compound  functional  shortest distance across [Å]  interface dipole [eV]
film of RuAl(110) on HfSe3(001)  r2SCAN+rVV10  2.47  -0.07
film of Ru(10-11) on AlInN2(010) [wurtzite (10-10)]  r2SCAN+rVV10  2.24  1.04
film of ScPt(110) on Ga2AsP(100) [zincblende (110)]  r2SCAN+rVV10  2.44  -0.70
film of Cu6Sn5(100) on orthorhombic BaTiO3(010)  r2SCAN+rVV10  1.94  0.91
film of SrHg(110) on CoAl2O4(110)  r2SCAN+rVV10  2.28  -1.70
film of ScB2(0001) on ZnAs2(010)  r2SCAN+rVV10  2.58  -0.96
P6/mmm CoSn(10-10) on Cmc21 Ca3Ti2O7(100)  r2SCAN+rVV10  1.98  2.13
film of YZn(100) on InSiTe3(0001)  r2SCAN+rVV10  2.90  -1.56
film of ThGe(100) on In4Te3(010)  r2SCAN+rVV10  2.83  -0.45
C2/m Ni3Sn4(100) on R-3m NaLuS2(10-14)  r2SCAN+rVV10  2.17  0.51
film of NiGe(001) on Ba4Sb2O(001)  r2SCAN+rVV10  2.74  1.48
film of hexagonal C(0001) on WS2(0001)  r2SCAN+rVV10  3.39  -0.26
film of TaN(10-11) [P-6m2] on BaSe3(101)  r2SCAN+rVV10  2.49  0.94
P63/mmc V2AlC(0001) on Pm-3m SrTiO3(110)  r2SCAN+rVV10  1.95  0.98
film of NiAl(110) on PbF2(110)  r2SCAN+rVV10  1.85  1.65
film of PtSe2(0001) on SnTe(100)  r2SCAN+rVV10  3.27  0.63